orthorhombic ordered TiGe₀.₂₅Si₁.₇₅ (I2₁2₁2₁); r2SCAN; G-modulus: 118 GPa; Young's modulus: 279 GPa
hexagonal Ti₃Zr₄ (P6₃/m); r2SCAN; E_form: 0.05 eV per atom
rhombohedral Y₂SiTe (R3̄m); r2SCAN; density: 5.02 g cm⁻³; energy relative to competing phases: 9 meV per atom; E_coh per atom: 5.10 eV per atom; total density of states (TDOS) at E_F: 0.11 per eV per atom
orthorhombic Nb₈Ta₄O₂₈BrF₃ (Cmmm); HSE06; theoretical band gap: 3.22 eV